First-principles data

Task: estimate the optB88-vdW//rev-vdW-DF2 result for a layer of C atoms on the Al-terminated (110) facet of D0₂₃-type ZrAl$_{3}$ (lateral cell area: 1.47 nm²) (remark: not checked against measurements).
Answer: E$_{f}$ per adsorbate at 0.7 nm⁻² (average, referenced to CH$_{4}$(g) and H$_{2}$(g)) 1.85 eV

Task: estimate the r2SCAN+rVV10//rev-vdW-DF2 result for layer of P adatoms on the (100) surface of Rh (lateral cell area: 1.16 nm²) (remark: a forced packing, past saturation).
Answer: E$_{f}$ per adsorbate at 14.6 nm⁻² (average, referenced to PH$_{3}$(g) and H$_{2}$(g)) -1.41 eV and E$_{f}$ per adsorbate at 16.3 nm⁻² (average, referenced to PH$_{3}$(g) and H$_{2}$(g)) -1.17 eV

Q: What does optB88-vdW//rev-vdW-DF2 give for an adlayer of CN on Al/Cu-terminated θ-CuAl$_{2}$(101) (lateral cell area: 1.41 nm²) (remark: not checked against measurements)?
A: The mean formation energy per adsorbate at 0.7 per nm², referenced to CH$_{4}$(g), NH$_{3}$(g) and H$_{2}$(g) is 2.24 eV.

Task: estimate the RPBE//rev-vdW-DF2 result for an adlayer of OH on Al/Cu-terminated η2-CuAl(001) (axes b < c < a) (1.23 nm² cell) (remark: not checked against measurements; the surface itself rearranges; at best metastable in rev-vdW-DF2; lies above a mixture of thinner and denser layers in rev-vdW-DF2; may be far too high, as forms that rebuild the surface were set aside).
Answer: E$_{f}$ per adsorbate at 8.1 nm⁻² (average, referenced to H$_{2}$O(g) and H$_{2}$(g)) -1.01 eV and E$_{f}$ per adsorbate at 12.2 nm⁻² (average, referenced to H$_{2}$O(g) and H$_{2}$(g)) -0.77 eV